Calculated properties

r²SCAN gives Al₂Ti₅C₃ (space group No. 166) (face: (0 0 1)) a surface energy γ of the (001) face with its energetically favored termination of 1.83 J/m^2 and a work function of the most stable (001) termination of 4.25 eV.